{"formula": "[Fe(C₃H₄N₂)(H₂O)₅]²⁺ in aqueous solution", "case": "octahedral, quintet, ligand bound by 1 ring N, protonated at ring N; ligand, in any protonation state: imidazole", "xc": "ωB97M-V/SMD//B3LYP-D4 with 12 explicit outer waters", "net intrinsic atomic orbital charge of the outer-sphere water molecules [e]": 0.61}
{"formula": "amorphous InGaZnO4 (cooled at 3 K/ps)", "case": "O atom (bonded to 1 In, 2 Ga and 1 Zn; 3.78 Å from the defect) at an O vacancy (charge +2; the missing O was bonded to 3 Ga; nearest metals Ga at 1.7 Å, Ga at 2.1 Å, Ga at 2.7 Å, Ga at 2.7 Å and In at 3.3 Å)", "xc": "r2SCAN meta-GGA", "remark": "not checked against measurements; a learned potential made the glass; includes a lasting rearrangement of the glass; without the cell's charged background, about 0.2 eV higher per unit of positive charge; with the core hole its sign may differ", "ΔE_B(O 1s, initial state) with respect to the pristine-film O average [eV]": 0.21, "O 1s binding energy shift in the initial-state approximation, relative to the same atom without the defect [eV]": -0.18}
{"formula": "sinoite (Si₂ON₂)", "case": "substitutional beryllium on the silicon site (Be_Si)", "xc": "HSE06 hybrid DFT", "free-to-bound emission linewidth at 300 K (electron capture in charge state -1) [eV]": 0.80}
{"formula": "amorphous oxide with a metal composition of In:Ga:Zn = 4:2:3", "case": "In atom (neighbours O at 2.08, 2.08, 2.16, 2.19 and 2.22 Å; nearest metal In at 3.07 Å), defect-free, quenched sample 1", "xc": "HSE06 ΔSCF on r2SCAN geometries", "remark": "not checked against measurements; a learned potential made the glass", "In 3d binding energy relative to the average for indium in the defect-free film [eV]": 0.24}
{"formula": "the gas-phase dissociation GeCl(OMe)⁺ → Ge(OMe)⁺ + Cl", "xc": "ωB97M-V//ωB97X-D3(BJ)", "remark": "not checked against measurements", "reaction energy for dissociation at 0 K [eV]": 1.04}
{"formula": "gaseous Rh(NH2)", "case": "name: amidorhodium", "xc": "binary-encounter-Bethe (BEB) theory on Hartree-Fock orbitals with an ωB97M-V threshold", "remark": "not checked against measurements; Hartree-Fock's electronic state may differ from DFT's", "total electron-impact ionization cross section at 50 eV [Å²]": 8.85, "total electron-impact ionization cross section at 70 eV [Å²]": 9.25, "total electron-impact ionization cross section at 100 eV [Å²]": 9.05, "total electron-impact ionization cross section at 200 eV [Å²]": 7.37, "total electron-impact ionization cross section at 500 eV [Å²]": 4.45, "total electron-impact ionization cross section at 1000 eV [Å²]": 2.73}
{"formula": "adsorbed layer of OH on Si-terminated TaSi₂(101̄2)", "case": "1.53 nm² cell", "xc": "rev-vdW-DF2", "remark": "not checked against measurements", "E_f per adsorbate at 0.7 nm⁻² (average, referenced to H₂O(g) and H₂(g)) [eV]": -1.17, "E_f per adsorbate at 2.0 nm⁻² (average, referenced to H₂O(g) and H₂(g)) [eV]": -1.16}
{"formula": "the gas-phase dissociative electron attachment e⁻ + AlCpCl2 → AlCpCl + Cl⁻", "xc": "PBE0-D3(BJ)//ωB97X-D3(BJ)", "remark": "not checked against measurements", "thermodynamic energy threshold E_thr at 0 K [eV]": 1.20}
{"formula": "beta-Si3N4", "sg": "P63/m", "case": "As on N's site, 6h N site, neutral, As relaxed off the site", "xc": "r2SCAN meta-GGA", "smallest eigenvalue of the on-site force-constant matrix of As [eV/Å²]": 9.8, "intermediate principal value of the onsite force-constant tensor Φ_ii of the arsenic atom [eV/Å²]": 23.1, "maximum principal value of the onsite force-constant tensor Φ_ii of the arsenic atom [eV/Å²]": 35.0}
{"formula": "gaseous MnO2", "case": "name: manganese dioxide", "xc": "B2GP-PLYP-D3(BJ)//ωB97X-D3(BJ)", "remark": "not checked against measurements; the double hybrid and the other functionals disagree", "anion vertical detachment energy [eV]": 3.66}
{"formula": "the reaction CHC* + O* → C2* + OH* on Ir(111)", "xc": "harmonic transition-state theory on r2SCAN+rVV10//rev-vdW-DF2", "remark": "the same calculation in rev-vdW-DF2 missed its lab check on barriers", "log10(k_f/s⁻¹) at 200 °C, per site at unit coverages": -3.8, "log10(k_f/s⁻¹) at 300 °C, per site at unit coverages": -0.8, "log10(k_f/s⁻¹) at 400 °C, per site at unit coverages": 1.3, "log10 k_b (s⁻¹ per site, unit coverages) at 300 °C": 7.2}
{"formula": "polar orthorhombic HfO₂ (space group 29) with cation-site Mg at 3.12% and compensating O vacancies on 1.56% of the O sublattice", "case": "(001) film at 0% biaxial strain, one quasi-random Hf31MgO63 cell", "xc": "r2SCAN+rVV10", "remark": "not checked against measurements", "a [Å]": 5.223, "b-axis lattice parameter [Å]": 5.015, "c [Å]": 5.055}
{"formula": "wurtzite-type Al₀.₇₅Sc₀.₂₅N containing O at 6.25% of anion sites and charge-balancing cation vacancies at 2.08% of cation sites", "case": "stress-free, one quasi-random Al35Sc12N45O3 cell, uniform polarization reversal through the layered hexagonal structure", "xc": "DFT-LDA", "remark": "the same calculation in r2SCAN+rVV10 missed its lab check; real films switch at far lower fields", "intrinsic coercive field from the maximum slope of the switching path, forward [MV/cm]": 14.9, "theoretical intrinsic coercivity from the steepest slope of the polarization-reversal path, backward [MV/cm]": 13.0}
{"formula": "asymmetric 54.0° grain boundary (-2 -11 8)/(-4 -1 2) (Σ63) in fluorite CoSi2", "xc": "r2SCAN + Landauer transport", "remark": "this method missed its lab check on pure metals' clean boundaries; may depend on the cell's size", "areal resistance [fΩ m²]": 2.22, "mean electron reflectance with the (2̄ 1̄1 8) grain as the incident side [%]": 64.0, "mean electron reflectance with the (4̄ 1̄ 2) grain as the incident side [%]": 64.1, "conductance per area from the Landauer formula [×10¹⁵ S/m²]": 0.2886}
{"formula": "wurtzite polymorph of AlN with P substituting for 2.08 of every 100 anions", "case": "stress-free, Al48PN47 cell, single domain", "xc": "r2SCAN meta-GGA", "remark": "the same calculation in r2SCAN+rVV10 missed its lab check", "piezoelectric tensor component d33 [pm/V]": 5.0, "piezoelectric tensor component d31 [pm/V]": -2.0, "piezoelectric tensor component d15 [pm/V]": -2.5, "d33,f (clamped film, along c) [pm/V]": 3.89}
{"formula": "diamond cubic Si", "sg": "Fd3̄m, #227", "case": "nitrogen in an interstitial position (Nᵢ)", "xc": "DD-RSH-CAM", "remark": "a lower state may be missing; this method missed its lab check on levels", "zero-phonon line energy E_ZPL for capture of an electron by the defect with charge +1 [eV]": 0.60}